Computed values

With r2SCAN+rVV10, we obtain for a 2-atom W cluster on α-cristobalite SiO2(101) with 2.4 OSiMe3 and 2.4 OH per nm² (lowest heaped or upright form) (remark: may include a change of the surface itself; an atom lies within the surface) a shortest W-W distance within the cluster of 2.11 Å, a shortest distance to a surface O atom of 2.26 Å, a net Bader charge on the cluster of 0.19 e, a net Hirshfeld spin moment on the cluster of 0.2 μB and an adhesion energy against the free cluster frozen in this shape (positive if bound) of 1.32 eV.